First-principles data

Calculations on Ag3 F1 O4 S1 (P-43m, No. 215) with HSE06 hybrid DFT (remark: without LO-TO splitting) yield a highest zone-center phonon of 1084 cm⁻¹.
With HSE06 hybrid DFT, we obtain for K2CN2 (C2/m) a calculated band gap of 4.47 eV.
With DFT (PBEsol), we obtain for Br2 Cd1 Cl4 Cs1 In1 (C2, No. 5) a volume of 34.6 Å³ per atom.
Calculations on Ca2Hg2SiGe (P-6m2) with PET-OMAD-S (machine-learned potential) yield a lowest optical phonon at the zone centre (negative if imaginary) of -74.83 cm⁻¹.
With PET-OMAD-S+D3(BJ) (machine-learned potential), we obtain for Sb1 Sc1 Se3 (P21/m, No. 11) ([100] axis strained uniaxially by +2%) a lowest optical phonon at the zone centre (negative if imaginary) of 52.27 cm⁻¹.
Calculations on Mg1 Pd1 (R-3m, No. 166) with AM05 yield a density of states within about 0.4 eV of the Fermi level of 0.374 states/eV per atom.
Calculations on P2 Se5 (Fdd2, No. 43) with GW (G0W0@r²SCAN) yield a calculated smallest direct gap of 2.528 eV.
Calculations on Ge2 Hg1 Mg1 Te4 (P2/m, No. 10) (in the MgSn2HgTe4 lattice) with PET-OMat-S (machine-learned potential) yield a lowest optical phonon at the zone centre (negative if imaginary) of -66.58 cm⁻¹.
Calculations on Cd1 Hg1 S2 (I-42d, No. 122) with r2SCAN meta-GGA yield a density of 6.091 g/cm³, a mean distance to the nearest neighbour of 2.550 Å, a lattice constant a of 5.897 Å, a lattice constant c of 11.83 Å and a mean distance from the Cd site to its 4 nearest neighbours of 2.544 Å.
With r2SCAN meta-GGA, we obtain for Ca2 O8 Zr3 (C2/m, No. 12) a lattice constant a of 11.30 Å, a lattice constant b of 6.513 Å, a lattice constant c of 5.422 Å, a density of 4.301 g/cm³, a mean distance to the nearest neighbour of 2.119 Å and a β of the conventional cell of 111.2 °.
With HSEsol, we obtain for Ti2RuPdGa2 (P-6m2) (at 12 GPa) (remark: without LO-TO splitting) a highest zone-center phonon of 352 cm⁻¹.
With rVV10, we obtain for orthorhombic InVO4 (+1.5% shear deformation between [010] and [001]) a calculated band gap of 3.21 eV.
Calculations on Ga1 O4 Rb2 Sc1 (P2/m, No. 10) with MACE-MPA-0 (machine-learned potential) yield a shear modulus (Hill average) of 49.99 GPa, a Young's modulus (Hill average) of 127.4 GPa, a Poisson's ratio (Hill average) of 0.274, a longitudinal speed of sound in a polycrystal of 5.660 km/s, a transverse speed of sound in a polycrystal of 3.159 km/s and an elastic Debye temperature of 429.6 K.
Calculations on In3GaSeS3 (Pm) with DFT (PBEsol) (remark: doubtful: it relaxed to a cell whose proportions differ from the given one's by over 8%; without LO-TO splitting) yield a highest zone-center phonon of 328 cm⁻¹.
With HSE06 hybrid DFT, we obtain for Mg1 Sr1 Te2 (R-3m, No. 166) (remark: without LO-TO splitting) a highest zone-center phonon of 219 cm⁻¹.
With r2SCAN meta-GGA, we obtain for As2SiO5 (Cmc21) a calculated band gap of 3.93 eV.
With HSE06 hybrid DFT, we obtain for Al2 Si1 Te1 (I-42d, No. 122) (+0.75% shear deformation between [001] and [100]) a calculated smallest direct gap of 1.586 eV, an energy relative to the unstrained cell of 0.190 meV/atom and a shear stress of 0.308 GPa.
Calculations on Ti2In2N (R-3m) with DFT (PBEsol) yield a density of states within about 0.2 eV of the Fermi level of 0.529 states/eV per atom, a shear modulus (Hill average) of 57.88 GPa, a Young's modulus (Hill average) of 148.7 GPa, an elastic constant C11 of 189.7 GPa, an elastic constant C12 of 45.10 GPa and an elastic constant C13 of 88.23 GPa.
Calculations on Ag3 Se4 Ta1 (P-43m, No. 215) with PET-OMat-S (machine-learned potential) yield a longitudinal speed of sound in a polycrystal of 2.594 km/s, a transverse speed of sound in a polycrystal of 1.546 km/s and an elastic Debye temperature of 162.3 K.
Calculations on Ge3 Nb1 Pt2 (Pm, No. 6) with r2SCAN meta-GGA yield a density of 11.42 g/cm³, a mean distance to the nearest neighbour of 2.501 Å, a lattice constant b of 3.660 Å, a β of the conventional cell of 113.5 ° and a mean distance from the Nb site to its 7 nearest neighbours of 2.723 Å.
With PET-OMat-S (machine-learned potential), we obtain for Re1 Ti2 V9 (Cmmm, No. 65) (+3% biaxial strain in (010), no Poisson relaxation) an energy relative to the unstrained cell of 25.74 meV/atom and a mean in-plane stress, positive in tension of 9.313 GPa.
Calculations on tetragonal GeAs with r²SCAN+rVV10 yield a resistivity times mean free path, ρλ (in the basal plane) of 8.256 10⁻¹⁶ Ω m² and a resistivity times mean free path, ρλ (along c) of 75.75 10⁻¹⁶ Ω m².
Calculations on Pt (P63/mmc, No. 194) with PET-OMAD-S (machine-learned potential) (remark: without LO-TO splitting) yield a highest zone-center phonon of 187 cm⁻¹.
With DFT (PBEsol), we obtain for Bi2 Ge1 O5 (Cmc21, No. 36) (+3% biaxial strain in (001), no Poisson relaxation) a lowest optical phonon at the zone centre (negative if imaginary) of 40.13 cm⁻¹, a mean electronic relative permittivity of 5.286 and a long-wavelength refractive index (mean over directions) of 2.299.